{"compound": "rhombohedral Ni3Se2", "space_group": "R32", "system": "(0001) surface, 19.0 Å film", "method": "PBEsol", "surface energy [J/m²]": 1.41}